Simulation summary

Crystal	Symmetry	Case	Theory	γ_surf [J/m²]
L12 HfRh3 (110) surface	-	a half-occupied layer of Rh termination above HfRh	r2SCAN	2.54
YCo12B6 (yttrium cobalt boride)	R-3m, rhombohedral	(10-11)-oriented surface, a half-occupied layer of Y termination above 2 Co	r2SCAN	2.55